Computed values

| crystal | space group | system | method | remark | result |
|---|---|---|---|---|---|
| CuPt-ordered In2AsSb | R3m | - | DFT (r2SCAN) | - | density of states within about 0.2 eV of the Fermi level 0.027 states/eV per atom |
| CrIr3 | No. 221 | +1.5% shear strain between [110] and [001] | hybrid DFT (HSE06) | - | density of states within about 0.2 eV of the Fermi level 0.517 states/eV per atom; spin polarisation near the Fermi level 40.81 %; largest spin moment on one atom 2.912 μB |
| Sc2VNiO6 | No. 14 | - | DFT (r2SCAN) | doubtful: two programs disagree under PBEsol | largest spin moment on one atom 1.621 μB |
| HgSnAs2 | Cm | - | PBEsol+D3(BJ) | - | computed band gap 0.00 eV |
| CuPt-ordered GaP0.5As0.5 | No. 160 | - | GLLB-SC | - | electron effective mass 0.11 electron masses |
| Mo3Au2 | No. 139 | - | hybrid DFT (HSE06) | - | bulk modulus 184 GPa |
| HfMnAu6 | C2/m | - | DFT (LDA) | - | density of states within about 0.2 eV of the Fermi level 0.421 states/eV per atom; spin polarisation near the Fermi level -16.97 %; largest spin moment on one atom 4.160 μB |
| WMo3S7Se | No. 156 | - | DFT (LDA) | - | computed band gap 0.56 eV |